| compound | symmetry | case | functional | remark | result |
|---|---|---|---|---|---|
| alpha-TeVO4 | P21/c | - | BEEF-vdW | - | computed E_gap (HOMO-LUMO) 0.599 eV |
| In₂Ga₃P₄Sb | P1 | neutral indium monovacancy (site 1 of 2), 30-atom cell | HISS | - | computed E_gap (HOMO-LUMO) 0.000 eV; maximum site-projected spin moment 0.534 μB |
| Sr3Sc2Cu2O5Se2 | I4/mmm | neutral O vacancy (4-fold site), 28-atom cell | PBEsol | - | computed E_gap (HOMO-LUMO) 0.383 eV |
| Pb₄Sn₂S₃Se₃ | P1 | thallium-on-lead substitution (site 4 of 4), 1 in 8 | PBEsol | - | computed E_gap (HOMO-LUMO) 0.000 eV |
| Cd₄Zn₃Se₂Te₅ | R3m | neutral zinc monovacancy (site 1 of 3), 42-atom cell | r2SCAN | - | computed E_gap (HOMO-LUMO) 0.000 eV |
| In₅Al₃Sb₈ | Pm | - | optB88-vdW | - | computed E_gap (HOMO-LUMO) 0.067 eV |
| Ga₄Al₄N₇P | Cm | neutral nitrogen monovacancy (site 7 of 7), 32-atom cell | rMS-RPBEl | - | computed E_gap (HOMO-LUMO) 0.000 eV |
| Zn4Ge4SiAs7 | C2 | far pair | PBEsol | - | computed E_gap (HOMO-LUMO) 0.000 eV |
| In3Ga4PAs6 | R3m | neutral As vacancy (site 6 of 6), 42-atom cell | HSE06 | - | computed E_gap (HOMO-LUMO) 0.000 eV |
| Sc₇CoBr₁₂ | R3̄ | selenium-on-bromine substitution (site 1 of 2), 8.33% Se | HSE06 | - | computed E_gap (HOMO-LUMO) 0.731 eV; net spin magnetic moment per cell 1 μB; maximum site-projected spin moment 0.979 μB |
| LaSe₂ | P2₁/c | bismuth-on-selenium substitution (next to 1 Se), 1 in 16 | HSE06 | - | computed E_gap (HOMO-LUMO) 0.000 eV |
| wadsleyite (Mg₂SiO₄) | - | iron-on-magnesium substitution (site 2 of 3), 1 in 16 | r2SCAN | - | computed E_gap (HOMO-LUMO) 1.470 eV |
| rock-salt AgCl | Fm-3m | Co substituting for Ag, 1 in 16 | HSE06 | - | computed E_gap (HOMO-LUMO) 0.421 eV; net spin magnetic moment per cell 2 μB; maximum site-projected spin moment 1.905 μB |
| InGaAl₃Sb₅ | R3m | - | N12 | - | computed E_gap (HOMO-LUMO) 0.186 eV |
| Ra2ZrSnO6 | Fm-3m | neutral Zr vacancy, 40-atom cell | mBEEF | - | computed E_gap (HOMO-LUMO) 0.000 eV |
| UMnO₄ | Imma | - | M06-SX | - | computed E_gap (HOMO-LUMO) 1.806 eV; maximum site-projected spin moment 4.522 μB |
| Cr₂PdTe₆ | - | neutral tellurium monovacancy in a sheet, 36-atom cell | HISS | doubtful: the moment doesn't fit the electron count, so bands are partly filled on this k-mesh | computed E_gap (HOMO-LUMO) 0.000 eV; net spin magnetic moment per cell 22.84 μB; maximum site-projected spin moment 3.515 μB |
| W₂MoSe₂Te₄ | P6̄m2 | niobium-on-molybdenum substitution, 1 in 4 | HSE06 | - | computed E_gap (HOMO-LUMO) 0.000 eV |
| GaSe | P-6m2 | Au substituting for Se (site 2 of 2), 1 in 16 | LDA | - | computed E_gap (HOMO-LUMO) 0.000 eV |
| cotunnite HfO2 | Pnma | W substituting for Hf, 1 in 8 | DD-PBE0 | - | computed E_gap (HOMO-LUMO) 2.337 eV; net spin magnetic moment per cell 2 μB; maximum site-projected spin moment 1.037 μB |
| In₃Al₃N₄P₂ | P1 | sulfur-on-phosphorus substitution (next to 4 Al), 1 in 4 | r2SCAN | - | computed E_gap (HOMO-LUMO) 0.000 eV |
| GeBi₄S₇ | Cm | neutral bismuth monovacancy (site 4 of 4), 36-atom cell | HSE06 | - | computed E_gap (HOMO-LUMO) 0.703 eV; net spin magnetic moment per cell 1 μB; maximum site-projected spin moment 0.204 μB |
| In₂Ga₃As₃Sb₂ | Cm | neutral gallium-on-indium antisite defect, 30-atom cell | HSE06 | - | computed E_gap (HOMO-LUMO) 0.163 eV |
| Mn₂Sb₂O₇ | Fd3̄m | sulfur-on-oxygen substitution (4-fold site), 1 in 28 | rMS-RPBEl | not the ground state | computed E_gap (HOMO-LUMO) 0.000 eV |